Computed values

At the optB88-vdW level, ZrTaNbMoS8 in Cm (remark: doubtful: it includes the strain energy of another functional's geometry) shows a formation energy of -1.3 eV per atom.
At the PET-MAD-S 1.6 (machine-learned potential) level, MgCu$_2$WN$_4$ in I$\bar{4}$2m shows a formation energy of -0.2 eV per atom.
At the hybrid DFT (HSE06) level, Ag$_2$CdGeS$_3$Te in Pc shows a formation energy of -0.4 eV per atom.
At the DFT (PBEsol) level, KTlInF$_7$ in Imma (ordered Imm2 structure with 0% unlike-atom pairs) shows a formation energy of -2.3 eV per atom.
At the DFT (LDA) level, cubic antiperovskite Ca$_3$GeO in Pm$\bar{3}$m shows a formation energy of -1.8 eV per atom.
At the r²SCAN+D3(BJ) level, MoW$_3$S$_7$Se in P3m1 shows a formation energy of -0.9 eV per atom.
According to SevenNet-l3i5 (machine-learned potential), CoNiV$_2$As$_4$ in P$\bar{3}$m1 has a formation energy of -0.4 eV per atom.
According to DFT (PBEsol), CeRuCo in Imma has a formation energy of -0.2 eV per atom.
At the hybrid DFT (HSE06) level, Cu$_5$Al$_3$ in P3m1 shows a formation energy of 0.0 eV per atom.
At the rev-vdW-DF2 level, Zr$_2$NbS$_3$Te$_3$ in P3m1 shows a formation energy of -1.1 eV per atom.
At the PET-OMAD-S+D3(BJ) (machine-learned potential) level, C$_6$H$_{10}$ClNPbS$_2$ in P$\bar{1}$ shows a formation energy of -0.2 eV per atom.
According to PET-OMat-S (machine-learned potential), HfSi6C7 in Imm2 has a formation energy of -0.2 eV per atom.
At the PET-MAD-S 1.6 (machine-learned potential) level, BeCd$_2$Te$_2$Se in Cm shows a formation energy of -0.5 eV per atom.
At the vdW-DF-cx level, Rb2LaInO4 in P2/m shows a formation energy of -2.3 eV per atom.
According to DFT (r2SCAN), IrNi3Cu6Al2 in P3m1 has a formation energy of -0.1 eV per atom.
At the DFT (PBEsol) level, Sb7O5F11 in C2 shows a formation energy of -2.0 eV per atom.
According to MACE-MPA-0 (machine-learned potential), LaAlTiO$_5$ in C2/c has a formation energy of -3.3 eV per atom.
According to PET-OMAD-S (machine-learned potential), La$_2$S$_2$Te in I4/mmm has a formation energy of -1.7 eV per atom.
According to DFT (PBEsol), SrAs in C2/m has a formation energy of -0.9 eV per atom.
According to GAM, Cu$_2$AlGaO$_4$ in R$\bar{3}$m has a formation energy of -1.4 eV per atom.
At the DFT (PBEsol) level, MgPb$_2$SnS$_4$ in C2/m shows a formation energy of -0.7 eV per atom.
According to DFT (PBEsol), Fr$_2$Cu$_2$Br$_3$Cl$_3$ in R$\bar{3}$m has a formation energy of -1.1 eV per atom.
At the DFT (LDA) level, YReNi4 in F-43m (remark: doubtful: it includes the strain energy of another functional's geometry) shows a formation energy of 0.0 eV per atom.
According to r²SCAN+rVV10+SOC, Sr$_2$In$_6$Cd in P$\bar{3}$m1 has a formation energy of -0.4 eV per atom.
At the MS2 level, KSc$_2$NbO$_6$ in C2/m (remark: doubtful: it includes the strain energy of another functional's geometry) shows a formation energy of -3.1 eV per atom.
At the mBEEF level, BAl$_3$P$_3$As in P3m1 shows a formation energy of -0.4 eV per atom.
At the DFT (LDA) level, ordered Ba$_{0.5}$Sr$_{0.5}$Si$_2$ in P2/m (remark: doubtful: it includes the strain energy of another functional's geometry) shows a formation energy of -0.5 eV per atom.
According to DFT (LDA), C$_{20}$H$_{10}$Cl$_8$O$_4$ in P$\bar{1}$ (remark: doubtful: it includes the strain energy of another functional's geometry) has a formation energy of -0.3 eV per atom.
At the MACE-MPA-0 (machine-learned potential) level, Tl$_2$Ga$_2$S$_3$Se in R3m (remark: doubtful: it includes the strain energy of another functional's geometry) shows a formation energy of -0.3 eV per atom.
According to SCAN+rVV10, In$_4$BP$_5$ in I$\bar{4}$m2 has a formation energy of -0.1 eV per atom.
At the MS-B86bl level, As2S2Se in Immm shows a formation energy of 0.1 eV per atom.
According to SevenNet-l3i5 (machine-learned potential), NaLiCuF$_6$ in P$\bar{3}$1c has a formation energy of -2.0 eV per atom.